First-principles data

| formula | symmetry | case | method | remark | result |
|---|---|---|---|---|---|
| an isolated pair of neutral Sr and Ta atoms | - | lowest electronic state found, relative to the separate atoms | scalar-relativistic LDA | not checked against measurements; lacks spin-orbit coupling, which matters here | interatomic potential at 1.1 Å 140.9 eV; interatomic potential at 1.2 Å 91.34 eV; interatomic potential at 1.3 Å 59.42 eV; interatomic potential at 1.4 Å 38.76 eV; interatomic potential at 1.5 Å 24.88 eV; interatomic potential at 1.6 Å 15.74 eV |
| YF3 (010) | - | reaction Y* + F* + SiH4(g) → YH* + SiH3F(g) at a top Y atom (originally bonded to 8 F), 1.66 nm² cell | ωB97M-V//r2SCAN+rVV10 | not checked against measurements | ligand uptake energy (negative = exothermic) 1.30 eV |
| clean Ru(0001) | - | adsorbed atomic N, coverage 0.99 per nm² | r2SCAN on r2SCAN+rVV10 geometries | - | work function of the adsorbate-covered surface 5.11 eV |
| gas-phase abstraction Pt(CH3)2(cod) + Cl → Pt(CH2)(CH3)(cod) + HCl | - | cod: 1,5-cyclooctadiene | ωB97X-D3(BJ) | - | S(products) − S(reactants) at 298 K and 1 bar 29.2 J/(mol K); vibrational zero-point term in ΔrH -16.5 kJ mol⁻¹ |
| (112) symmetric tilt grain boundary about the [1-10] axis in θ-CuAl2, with Cl replacing Al | - | 1.21 solute atoms per nm² | r2SCAN | not checked against measurements; may include another fault beside the boundary; a lower structure may exist | segregation energy relative to the equivalent site in bulk CuAl2 (negative if bound), most stable site -0.86 eV |
| bare NiAl(110) surface | - | removal of one surface atom as Ni(g), 0.92 nm² cell | rev-vdW-DF2//r2SCAN+rVV10 | not checked against measurements; an upper bound | removal energy at the easiest site found, with any ligands taken from the surface 5.91 eV |
| polar orthorhombic (Pca21) ZrO2 with Sr on 3.12% of the cation sites and compensating vacancies on 1.56% of the O sites | - | clamped to the polar phase's (001) plane at -3% biaxial strain, in its own lowest orientation, one quasi-random Zr31SrO63 cell | r2SCAN | not checked against measurements | calculated energy band gap (counting any defect levels) 4.1 eV |
| amorphous InGaZnO4 of low density (5.53 g/cm³) | - | O atom (bonded to 2 In and 2 Zn; 3.44 Å from the defect) at interstitial H (charge +1; as a hydroxyl; nearest metals In at 2.6 Å, In at 2.7 Å, Zn at 2.8 Å, Zn at 3.0 Å and In at 3.1 Å) | HSE06 on r2SCAN geometries | such values missed their lab check; a learned potential made the glass; the sign means little, as η is near 1 | ¹⁷O quadrupole coupling C_Q (eQV_zz/h) -2.11 MHz |
| step c-[C(CHCH2)CHCHCHCH](ad) → c-[C(CHCH2)CCHCHCH](ad) + H(ad) on the Si-terminated (011) facet of IrSi (b < a < c) | - | - | harmonic transition-state theory on rev-vdW-DF2 | this method missed its lab check on barriers | log10 of the forward rate coefficient in s⁻¹ at 200 °C 2.1; log10 of the forward rate coefficient in s⁻¹ at 300 °C 4.1; log10 of the forward rate coefficient in s⁻¹ at 400 °C 5.5; log10(k_rev/s⁻¹) at 300 °C, per site at unit coverages 3.5 |
| NH2 on N/Ti-terminated TiN(100) | - | - | RPBE//rev-vdW-DF2 | the same calculation in rev-vdW-DF2 missed its lab check | ΔEf [NH3(g)/H2(g) reference] -0.01 eV |
| otherwise H-passivated Si(001)-(2 × 1) surface | - | reaction Ga(C2H5)2* → GaH(C2H5)* + C2H4(g) (β-hydride elimination; the group's β H atom goes to the Ga atom that bore the alkyl) at the two atoms of one dimer (Si-Ga(C2H5)2 and Si-H), 2.36 nm² cell | RPBE//r2SCAN+rVV10 | not checked against measurements; the products lie above the transition state; the saddle covers only part of the step | activation barrier (from the start of the path) 1.39 eV; overall Ea (max. rise from any state to a later state, incl. desorption) 1.39 eV |
| rutile TiO2 with 1 Si for Ti in 8 formula units | - | (101) film clamped to the lattice of MoO2, space group P1, the ideal rutile cell's axes, single domain at 0 K and fixed strain | LDA | the same calculation in r2SCAN+rVV10 missed its lab check; the cell is polar, so this may be a frozen ferroelectric's response; undoped rutile TiO2 comes out much too soft | orientationally averaged static dielectric constant 88.5; out-of-plane ε(0) 61.3; a-axis static dielectric constant 80.8; εb(0) 94.5; static dielectric constant along c 90.1 |
| columbium | #229 | free-standing [100] NW (diameter 1.52 nm), 33 atoms per repeat | r2SCAN | magnetic here, unlike the bulk, perhaps spuriously; functionals differ widely on its moments; its moments gain little, and may vanish with more k-points | max. site magnetic moment 0.26 μB; minimum atomic magnetic moment m_min (negative when opposite to the largest moment) -0.03 μB; sum of local magnetic moments per 33-atom cell 0.68 μB |
| amorphous In-Ga-Zn oxide (In:Ga:Zn = 4:2:3) | - | O atom (bonded to 1 Ga and 2 Zn at 1.89 to 1.97 Å), defect-free, quenched sample 3 | HSE06 on r2SCAN geometries | such values missed their lab check; a learned potential made the glass; the sign means little, as η is near 1 | ¹⁷O quadrupole coupling C_Q (eQV_zz/h) 3.37 MHz |
| monoclinic hafnium(IV) oxide | - | Ti_Hf defect, net spin 1 μB at charge -1 and 2 μB at charge -2 | HISS | such barriers missed their lab check, and real ones can be far lower | classical barrier for electron capture at charge state -1 (configuration-coordinate diagram) 0.03 eV; Marcus activation energy for electron capture by the defect in charge state -1 0.03 eV |
| reaction 3 Ir(CH2CHCH2)(CO)3(g) + 10 SiH3Cl(g) → Ir3Si5(s) + 3 CH3CHCH2(g) + 5 SiCl2(g) + 9 CO(g) + 27/2 H2(g) | - | - | CCSD(T) with measured sublimation enthalpies and rev-vdW-DF2's formation energy of the solid | - | ΔrH(298 K) 3.38 eV |
| amorphous In-Ga-Zn oxide (In:Ga:Zn = 1:2:1) | - | Zn atom (bonded to 3 O and 1 H; to 4 O without the defect; 1.71 Å from the defect) at an O vacancy holding one H (charge -1; as H on metal; the missing O was bonded to 1 Ga and 3 Zn; nearest metals Zn at 1.7 Å, Zn at 1.8 Å, Zn at 2.3 Å, Ga at 2.8 Å and In at 3.5 Å) | r2SCAN | not checked against measurements; a learned potential made the glass; metals trap two of the electrons, and in HSE06 such forms are almost never as stable as charge +1; without the cell's charged background, about 0.2 eV higher per unit of positive charge; with the core hole its sign may differ | Zn 1s binding energy shift without final-state effects, relative to the Zn average in the defect-free film 0.40 eV; initial-state Zn 1s core-level binding energy shift relative to the same atom in the defect-free structure 0.62 eV |
| non-crystalline Ga2O3 | - | O atom (bonded to 3 Ga at 1.87 to 1.93 Å) (the higher in coupling of 2 such), defect-free, quenched sample 4 | HSE06 on r2SCAN geometries | such values missed their lab check; a learned potential made the glass | ¹⁷O quadrupole coupling C_Q (eQV_zz/h) 4.79 MHz |
| Ti-doped polar orthorhombic ZrO2 (Pca2₁) with Ti on 6.25% of cation sites | - | (001) film at +3% biaxial strain, one quasi-random Zr30Ti2O64 cell, single domain, axis 1 the long one and 3 along the polarization as counted from fluorite | PBEsol | not checked against measurements | C44 70 GPa; C55 11 GPa; C66 68 GPa |
| aluminium nitride | - | Co_Al defect, charge -1, 3 unpaired electrons, no free-carrier scattering, 1e20 defects/cm³, averaged over directions | HSE06 (partly with r2SCAN force constants) + T-matrix and Boltzmann transport | the same calculation in r2SCAN missed its lab check on dopants that give free carriers; the defect's scattering is probably a little low; leaves out scattering by the defect's spin or reorientation | κph at T = 200 K 265 W m-1 K-1; κph at T = 400 K 129 W m-1 K-1; κph at T = 600 K 88.5 W m-1 K-1 |
| zinc-blende SiGe | F-43m | Ir on Si's site, an ordered alloy, in its lowest form at each charge | DD-r2SCAN | not checked against measurements | V_rel (q = +1, EF = VBM) -0.1 Å3; defect relaxation volume in charge state +1 at EF = E_CBM -2.7 Å3; formation energy shift per percent of tensile biaxial (001) strain, q = +1, at EF = EV 1 meV/%; dE_f/dε (uniaxial stress ∥ [110], tensile ε > 0, q = +1, EF = E_VBM) 0 meV/% |
| Si dangling bond with three Si back-bonds in the near-interface region of Si(001) covered by Al2O3 | - | 0.6 Å into the Si from interface 2, the lower (001) face of Si against Al2O3 | HSE06 | one site in one model | total spin magnetisation in charge state -1 0.00 μB; nearest-neighbour distance of the Si atom (Si–Si), q = -1 2.377 angstrom; atomic charge of Si in the intrinsic atomic orbital basis, charge state -1 -0.32 e |
| amorphous InZnO_x (In/Zn = 1/3) | - | O atom (bonded to 1 In and 3 Zn at 1.95 to 2.25 Å), defect-free, quenched sample 2 | LAK on r2SCAN geometries | such values missed their lab check; a learned potential made the glass | ¹⁷O quadrupole coupling C_Q (eQV_zz/h) -1.16 MHz |
| 4H-carborundum | - | Na_Si defect, 4H polytype, quasi-cubic (k) Si site, neutral, 3 unpaired electrons, averaged over directions | PBEsol (partly with r2SCAN force constants) + T-matrix and Boltzmann transport | the same calculation in r2SCAN missed its lab check; leaves out scattering by the defect's spin or reorientation; the change in the bonds probably reaches beyond the atoms calculated; from a small supercell, whose images affect the defect strongly | number density of defects degrading the 300 K lattice thermal conductivity by 10% 2.3e+18 per cm³; number density of defects degrading the 300 K lattice thermal conductivity by 50% 5e+19 per cm³ |